Q: What does hybrid DFT (HSE06) give for a (100) slab of Ag4In5 (about 10 Å thick, with Au for the outermost In)?
A: The theoretical band gap is 0.00 eV.

Task: estimate the DFT (PBEsol) result for Re3Fe3Ga2 (space group Pmmm).
Answer: DOS within ~0.4 eV of EF 0.942 states/eV per atom, degree of spin polarisation around EF -16.63 % and largest atomic spin magnetic moment 2.279 Bohr magnetons

Task: estimate the DFT (r2SCAN) result for a (11-20)-oriented surface of Co4PtNi (space group P6/mmm) (6.0 Å film).
Answer: DOS within ~0.2 eV of EF 0.769 states/eV per atom, degree of spin polarisation around EF -66.25 % and largest atomic spin magnetic moment 2.102 Bohr magnetons

Q: What does hybrid DFT (HSE06) give for the point defect Ni(Ge) in MgGeAs2 (space group I-42d) (1 in 8) (remark: doubtful: it includes the strain energy of another functional's geometry)?
A: The substitution energy E_sub is 2.13 eV.

Q: What does DD-r2SCANH give for the point defect Xe(i) (q = 0) in RbKTeF6 (space group P3) (27-atom cell)?
A: The theoretical maximum bandgap in the neighbourhood of the Fermi energy is 8.617 eV and the theoretical energy of the lowest unoccupied state relative to the highest occupied state is 8.617 eV.

Q: What does DFT-LDA give for a (311)-oriented surface of L12 NbRu3 (7.0 Å film)?
A: The E_vac − EF is 4.30 eV.

Q: What does DFT (r2SCAN) give for FePd5Sb (space group P4/mmm)?
A: The DOS within ~0.4 eV of EF is 0.416 states/eV per atom and the largest atomic spin magnetic moment is 3.691 Bohr magnetons.

Task: estimate the DFT (PBEsol) result for a (11-20) slab of ScAuIn (about 9 Å thick, with Al for the outermost In).
Answer: mean NN distance 2.716 angstrom, out-of-plane distance between the outermost atoms 7.253 angstrom and shortest interatomic distance between a substituted site and the remainder of the film 2.607 angstrom

Task: estimate the DFT (PBEsol) result for the point defect Zn(Al) in ZrAuAl2 (space group P4/mmm) (1 in 16).
Answer: substitution energy E_sub 0.44 eV

Q: What does PBEsol+DMFT give for Nb2VO6 (space group C2/m)?
A: The largest long-lived d-shell local moment in the paramagnetic state is 2.951 Bohr magnetons and the largest instantaneous d-shell magnetic moment is 3.020 Bohr magnetons.

Q: What does DFT (r2SCAN) give for the (010) surface of Rh5Sn (space group Cmmm) (11.6 Å film)?
A: The surface energy is 2.61 J/m^2.

Q: What does BLYP give for a nanosheet of GaAlS3?
A: The electron affinity χ is 3.52 eV.

Q: What does DFT (r2SCAN) give for Sb substituting for Se in TiSn3S6Se2 (space group R-3m) (1 in 4)?
A: The unit-cell parameter a is 7.627 angstrom, the lattice constant c is 17.30 angstrom, the average bond length at the dopant site (3 nearest neighbors) is 2.908 angstrom and the change in cell volume per atom is 1.605 %.

Task: estimate the DFT-LDA result for ordered InTe0.25Se0.375S0.375 (space group Pm).
Answer: theoretical maximum bandgap in the neighbourhood of the Fermi energy 0.302 eV and theoretical energy of the lowest unoccupied state relative to the highest occupied state 0.302 eV

Q: What does hybrid DFT (HSE06) give for a (110)-oriented surface of Ti5Mo3 (space group P4/mmm) (11.2 Å film)?
A: The E_vac − EF is 4.55 eV.

Q: What does hybrid DFT (HSE06) give for Cd substituting for Ga in Au5Ga2Ge2 (space group C2/m) (1 in 6)?
A: The DOS within ~0.4 eV of EF is 0.295 states/eV per atom.

Task: estimate the HISS+SOC result for a (11-20)-oriented surface of ordered Hg0.2Zn0.8S0.2Te0.8 (space group R3m) (6.4 Å film).
Answer: ionization potential 5.91 eV

Task: estimate the HISS result for N substituting for O (next to 4 Ga) in CuGa5O8 (space group F-43m) (1 in 16).
Answer: DOS within ~0.4 eV of EF 0.001 states/eV per atom, net μ_spin per cell 1 Bohr magnetons and largest atomic spin magnetic moment 0.819 Bohr magnetons

Task: estimate the r2SCAN+rVV10 result for the point defect H(i) (q = 0) in ZrCo3Si2 (space group C2/m) (36-atom cell).
Answer: DOS within ~0.4 eV of EF 0.589 states/eV per atom

Q: What does B3PW91 give for a neutral Sn vacancy (site 2 of 2) in Ba2Sn3S8 (space group C2/m) (26-atom cell)?
A: The theoretical maximum bandgap in the neighbourhood of the Fermi energy is 1.911 eV and the theoretical energy of the lowest unoccupied state relative to the highest occupied state is 1.911 eV.

Task: estimate the hybrid DFT (HSE06) result for Pt2PdSi4 (space group R-3m).
Answer: DOS within ~0.4 eV of EF 0.250 states/eV per atom

Q: What does HISS give for a (100)-oriented surface of V4Al3 (space group I4/mmm) (4.7 Å film)?
A: The DOS within ~0.2 eV of EF is 0.459 states/eV per atom.

Q: What does DFT (r2SCAN) give for Ga substituting for Zn (site 1 of 3) in MgZn3S4 (space group Cm) (1 in 12)?
A: The substitution energy E_sub is 1.80 eV.

Q: What does DFT (r2SCAN) give for K5LiAs2 (space group R-3m)?
A: The incompressibility is 16 GPa.